DFT results

4H-SiC (P63mc), Mg on Si's site next to Ti on Si's site, 4H polytype, charge 0, spin 1, on the quasi-cubic site of Si and the quasi-cubic site of Si, about C1 symmetry, nucleus: Mg with 4 C at 2.04 to 2.14 Å, part of the defect, 2.14 Å from the atom with the most spin by HSE06 (remark: the ground state is unsure; the isotropic part lacks core polarization) → magnesium-25 hyperfine interaction along the principal axis of weakest coupling 6.71 MHz, principal value of A(²⁵Mg) with the second-largest magnitude 6.94 MHz, ²⁵Mg HFC principal component Aii (largest in magnitude) 12.4 MHz
magnesium oxide (Fm-3m, No. 225), Ti_{Mg}-V_{O}, charge 0, spin 1, about C4v symmetry, nucleus: Mg with 5 O at 2.09 to 2.12 Å, 2.9 Å from the atom with the most spin, mean of 4 alike by HSE06 (remark: the isotropic part lacks core polarization) → magnesium-25 hyperfine interaction along the principal axis of weakest coupling -1.02 MHz, principal value of A(²⁵Mg) with the second-largest magnitude -1.10 MHz, ²⁵Mg HFC principal component Aii (largest in magnitude) -2.44 MHz